Calculated properties

compound; space group; method; remark; result
AlGa₃CO₄; Cc, monoclinic; DFT (PBEsol); -; "hole mass (harmonic mean over directions) 1.002 m_e; shear modulus (Hill average) 56.74 GPa; Young's modulus (Hill average) 146.7 GPa; highest zone-centre vibration of the computed cell 819.6 cm⁻¹; energy of mixing from Al4CO4 and Ga4CO4 in the Cmc21 structure 4.638 meV/atom; Poisson's ratio (Hill average) 0.293"
NaAcPb₂Se₃S; Immm, orthorhombic; r2SCAN meta-GGA; -; "hole mass (harmonic mean over directions) 0.158 m_e; highest zone-centre vibration of the computed cell 187.8 cm⁻¹; energy of mixing from NaAcPb2S4 and NaAcPb2Se4 in the I4/mmm structure 1.796 meV/atom"
Sb₄Se₄BrCl₃; P3m1, trigonal; rVV10; -; "hole mass (harmonic mean over directions) 0.785 m_e; shear modulus (Hill average) 14.36 GPa; Young's modulus (Hill average) 36.70 GPa; elastic constant C11 63.11 GPa; elastic constant C12 20.55 GPa; elastic constant C13 16.03 GPa"
CsZnAs; C2/m, monoclinic; mBJ; doubtful; hole mass (harmonic mean over directions) 0.401 m_e